Computed values

rev-vdW-DF2 gives IrCl* → Ir* + Cl* on I-precovered Ir(111) (5.8 I/nm²) (slab area 1.03 × 10⁻¹⁴ cm² per cell) a r(Ir···Cl) of the scissile bond in the transition structure of 2.77 angstrom, a magnitude of the TS imaginary frequency with the slab atoms held fixed of 72 1/cm, a net atomic Bader charges summed over the adsorbate in the transition state of -0.38 e and a ZPE difference between transition state and initial state of -0.01 eV.